We ran r2SCAN on AuScS₂ in #15 and found that its Au-site Vzz is -43.0 ×10²¹ V/m², its ηQ(Au) is 0.06, its absolute value of eQV_zz/h at the gold nucleus is 569 MHz and its highest Au NQR frequency is 284 MHz. We ran r²SCAN with HSE06 band edges on H at an interstitial site (Hᵢ) in Cd₂OSe in #122 (in the growth that favours it most) and found that its defect formation enthalpy with the Fermi energy at midgap is -0.26 eV. We ran r²SCAN+U+rVV10 on TlTi₂Cl₈ in #2 and found that its Ti-projected spin moment magnitude from a calculation with spin-orbit coupling is 0.43 μB and its total spin moment (SOC included) is 1.00 μB per formula unit. We ran r²SCAN+rVV10 on Ba₄AuBi₂As₂ in #12 and found that its Au-site Vzz is -63.9 ×10²¹ V/m² and its ηQ(Au) is 0.08. We ran r2SCAN on SrMg₃(CO₃)₄ in #155 (at 300 K) and found that its wavenumber below which vibrational modes carry 50% of the heat current is 93 1/cm and its wavenumber below which vibrational modes carry 90% of the heat current is 212 1/cm. We ran HSE06 on a Ba-for-Si substitution (Ba_{Si}) in non-crystalline Si₀.₄N₀.₄O₀.₂ (mean over sites) (remark: this method failed its lab check in oxides; a learned potential made the glass; the carrier often lies away from the defect) and found that its (0/2-) charge transition level above the VBM is 1.60 eV and its (0/2-) charge transition level below the CBM is 3.09 eV. When recoil-free γ-ray resonance absorption by gold-197 in CaPdAu₂Ga₄ in #166 is calculated with r2SCAN, the nuclear quadrupole splitting of Au is 2.75 mm/s, the Au-site Vzz is 25.9 ×10²¹ V/m² and the ηQ(Au) is 0.00. We ran r²SCAN+rVV10 with HSE06 band edges on a Mn-for-Ag substitution (Mn_{Ag}) in BaAgSb in #194 (in the growth that favours it most) and found that its defect formation enthalpy with the Fermi energy at midgap is 0.76 eV. When SnV₄O₁₂ in #5 (at 300 K) is calculated with r2SCAN, the intragrain lattice thermal conductivity along a for a grain size of 100 nm is 1.2 W/m-K, the phonon thermal conductivity in the b direction inside one 100 nm grain is 1.1 W/m-K and the lattice thermal conductivity along the c axis within a single 100 nm grain is 1.9 W/m-K. When Rb₂K₂HgBi₂ in #166 is calculated with r²SCAN+rVV10, the Hg-site Vzz is -59.6 ×10²¹ V/m², the ηQ(Hg) is 0.00, the absolute value of eQV_zz/h at the mercury nucleus is 557 MHz and the highest Hg NQR frequency is 279 MHz. We ran r²SCAN with spin–orbit coupling on ZnPtIrO₆ in #163 and found that its MCA constant is 2.90 MJ/m³ and its magnetic anisotropy ΔE is 1.8 meV per magnetic atom. We ran r²SCAN with HSE06 band edges on a Nb-for-Ti substitution (Nb_{Ti}) in Lu₂Ti₄O₁₁ in #15 (site 8f at 0.03 0.48 0.4, in the growth that favours it most) and found that its defect formation enthalpy with the Fermi energy at midgap is -1.02 eV. We ran r²SCAN with spin–orbit coupling on VRh4Zn3 in Pmmm and found that its orbital contribution to the V magnetic moment with spins oriented along the a axis is 0.005 μB. We ran r²SCAN+rVV10 on Cs₃AcNp₂Te₆ in #12 and found that its average QTAIM charge of Cs is 0.76 e, its average QTAIM charge of Ac is 1.91 e, its average QTAIM charge of Np is 1.70 e and its average QTAIM charge of Te is -1.26 e. When VMoRhPt in #47 is calculated with r2SCAN, the Rh-site Vzz is 0.37 ×10²¹ V/m², the ηQ(Rh) is 0.28, the Pt-site Vzz is 2.65 ×10²¹ V/m² and the ηQ(Pt) is 0.00. When the rhombohedral Bi₂Te₂Se(0001)/zircon-type GdVO₄(100) heterojunction is calculated with r²SCAN+rVV10 with HSE06 band edges (remark: 4f levels left out; this method missed its lab check), the CBO (film − the substrate) is -1.10 eV. We ran r2SCAN on Ca3Pt4Ga4 in I-43m and found that its Pt-site Vzz is -2.98 ×10²¹ V/m² and its ηQ(Pt) is 0.00. When a Cl-for-O substitution (Cl_{O}) in La₆WO₁₂ in #148 (site 18f at 0.04 0.86 0.89) is calculated with r²SCAN with HSE06 band edges, the (+/0) charge transition level below the CBM is 0.78 eV. We ran r²SCAN with spin–orbit coupling on FeCo₂B in #62 and found that its MCA constant is 0.95 MJ/m³, its magnetic anisotropy ΔE is 0.075 meV per magnetic atom, its anisotropy field is 1.4 T, its κ (magnetic hardness) is 0.64 and its theoretical maximum energy product is 581 kJ/m³. When Li₃NpCl₈ in #166 is calculated with r²SCAN+rVV10, the opposite-spin valence band edge below the VBM is 0.04 eV and the spin splitting between the conduction band edges is 0.80 eV. When FePd₄Au₃ in #123 is calculated with r²SCAN with spin–orbit coupling, the μ_orb of Fe (spins ∥ c) is 0.057 μB, the μ_orb of Pd (spins ∥ c) is 0.016 μB, the orbital contribution to the Fe magnetic moment with spins oriented along the a axis is 0.065 μB and the orbital contribution to the Pd magnetic moment with spins oriented along the a axis is 0.018 μB. When recoil-free γ-ray resonance absorption by iridium-193 in ScRhIr₂B in #123 is calculated with r2SCAN, the nuclear quadrupole splitting of Ir is -2.42 mm/s, the Ir-site Vzz is -15.4 ×10²¹ V/m² and the ηQ(Ir) is 0.30. We ran r²SCAN+rVV10 shifted to the HSE06 gap on RbNp₂Cl₇ in #65 and found that its photon energy at which the direct absorption coefficient reaches 10 μm⁻¹ is 4.76 eV. When Cl on O's site in MgCd7O8 in P3m1 (site 1b at 1/3 2/3 0.89, in the growth that favours it most) is calculated with r²SCAN with HSE06 band edges (remark: further charges may be stable; Its formation energy is below zero at every Fermi level, so either the crystal takes up this defect in bulk, or a competing phase that would limit it isn't listed), the defect formation enthalpy with the Fermi energy at midgap is -1.10 eV. We ran r2SCAN on Cd₂ZnS₃ in #44 and found that its √⟨u_a²⟩ of Cd at 298 K is 0.127 angstrom, its root-mean-square displacement of cadmium atoms along b at 298 K is 0.126 angstrom, its 298 K rms displacement ⟨u_c²⟩^(1/2) of cadmium atoms is 0.129 angstrom, its √⟨u_a²⟩ of Zn at 298 K is 0.118 angstrom, its root-mean-square displacement of zinc atoms along b at 298 K is 0.113 angstrom and its 298 K rms displacement ⟨u_c²⟩^(1/2) of zinc atoms is 0.119 angstrom. When interstitial In (Inᵢ) in Ra₂In₂O₅ in #46 is calculated with r²SCAN with HSE06 band edges (remark: further charges may be stable), the (3+/+) charge transition level below the CBM is 0.34 eV. When an Al-for-Zn substitution (Al_{Zn}) in zinc metavanadate (ZnV₂O₆) in #60 (in the growth that favours it most) is calculated with r²SCAN with HSE06 band edges (remark: further charges may be stable), the defect formation energy of the 0 charge state for EF at the valence band edge is 0.98 eV. We ran HSE06 on AgMo(SO₄)₂ in #12 and found that its calculated VBM–CBM gap is 3.9 eV. When BiP₄O₁₂ in #15 is calculated with r2SCAN, the E_above_hull is 58 meV per atom, the E_coh is 4.98 eV/atom and the SOC-corrected formation energy is -2.010 eV/atom. We ran r2SCAN on La₄NiTe in #11 and found that its Ni-site Vzz is 7.35 ×10²¹ V/m², its ηQ(Ni) is 0.11, its absolute value of eQV_zz/h at the nickel nucleus is 28.8 MHz, its highest Ni NQR frequency is 14.4 MHz, its Te-site Vzz is -7.58 ×10²¹ V/m² and its ηQ(Te) is 0.22. When La3MnBi5 in P63/mcm is calculated with r²SCAN+rVV10, the E_above_hull is 39 meV per atom. We ran r2SCAN on recoil-free γ-ray resonance absorption by iridium-193 in quasi-skutterudite Sr₃Ir₄Sn₁₃ and found that its nuclear quadrupole splitting of Ir is 0.92 mm/s, its Ir-site Vzz is 5.99 ×10²¹ V/m² and its ηQ(Ir) is 0.00.